Simulation summary

At the rev-vdW-DF2 level, adsorbed CH$_{3}$CH(CH$_{3}$)CH$_{2}$CH(CH$_{3}$)CH$_{3}$ on Ru(10$\bar{1}$5) shows a longest C–C bond in the adsorbed species of 1.54 angstrom.